Formula; Space group; Method; Mean phonon frequency (Cu) [cm-1]; Mean phonon frequency (Zn) [cm-1]; Mean phonon frequency (F) [cm-1]
CuZnF₆; R-3, rhombohedral; DFT (r2SCAN); 313; 210; 282